Calculated properties

[r²SCAN with HSE06 band edges] ordered In0.5Al0.5P (P-4m2), substitutional Re on the In site (Re_In) (remark: a charge may not be stable): most positive thermodynamically stable charge state = 2 e
[DD-RSH-CAM] rock-salt PbSe (Fm-3m), Na on Pb's site (remark: this method missed its lab check): most positive thermodynamically stable charge state = 0.00 e, minimum stable charge state = -1 e
[DD-RSH-CAM] GaAlSb2 (P-4m2), interstitial Cl, an ordered alloy (remark: a lower state may be missing; this method missed its lab check): most positive thermodynamically stable charge state = 1 e, minimum stable charge state = -1 e
[DFT-HSE06] galena (PbS) (Fm-3m), Ag on Pb's site (remark: this method missed its lab check): most positive thermodynamically stable charge state = 0.00 e, minimum stable charge state = -1 e
[r²SCAN with HSE06 band edges] Aurivillius-phase strontium bismuth tantalate (Cmc2_1), substitutional Sc on the Ta site (Sc_Ta) (remark: a further charge may be stable): most positive thermodynamically stable charge state = 0.00 e, minimum stable charge state = -2 e
[r²SCAN with HSE06 band edges] ordered Mg0.25Zn0.75Se (P-43m), substitutional Sn on the Zn site (Sn_Zn), an ordered alloy: most positive thermodynamically stable charge state = 2 e, minimum stable charge state = 0.00 e
[r²SCAN+rVV10 with HSE06 band edges] cristobalite-like GeSe2 (I-42d), Ca on Ge's site (remark: a further charge may be stable): most positive thermodynamically stable charge state = 0.00 e, minimum stable charge state = -2 e
[r²SCAN+rVV10 with HSE06 band edges] ordered Mg0.75Cd0.25Te (P-43m), substitutional Mo on the Cd site (Mo_Cd), an ordered alloy (remark: a further charge may be stable): most positive thermodynamically stable charge state = 2 e, minimum stable charge state = -1 e
[DFT-HSE06] Zn4SeS3 (P-43m), Ni on Zn's site, an ordered alloy (remark: this method missed its lab check): most positive thermodynamically stable charge state = 0.00 e, minimum stable charge state = -1 e
[r²SCAN+rVV10 with HSE06 band edges] ordered GeSe0.25S0.75 (P-1), substitutional O on the Se site (O_Se), an ordered alloy (remark: a charge may not be stable; a further charge may be stable): most positive thermodynamically stable charge state = 0.00 e, minimum stable charge state = -2 e
[DD-RSH-CAM] wurtzite BeO (P63mc), Se on O's site (remark: a further charge may be stable; the carriers may be the host's own; a charge may not be stable): most positive thermodynamically stable charge state = 6 e
[r²SCAN+rVV10 with HSE06 band edges] ZnTe (zinc telluride) (F-43m), substitutional Pd on the Zn site (Pd_Zn): most positive thermodynamically stable charge state = 1 e, minimum stable charge state = -2 e